Calculated properties

Crystal; Space group; System; Method; Remark; Result
BaSr2S3; P-3m1, #164; -; HSE; -; calculated lowest direct band-gap energy E_dir 3.644 eV
Y2Pt2Ni; Immm; -; r²SCAN; doubtful: the average over energy may be far from the value at the Fermi level itself, and can even change the other way; density of electronic states g(E) within roughly 0.2 eV on either side of the Fermi level 0.870 states/eV per atom
Sc3PtZn2; P-3m1; -; GGA-PBEsol; -; "density of electronic states g(E) within roughly 0.2 eV on either side of the Fermi level 0.685 states/eV per atom; G_Hill 44.12 GPa; VRH Young's modulus 116.1 GPa; c11 182.8 GPa; c12 77.49 GPa; c13 55.32 GPa"
HfV3P2; I4mm; +0.75% biaxial strain in the (110) plane; HSE; -; calculated bandgap 0.00 eV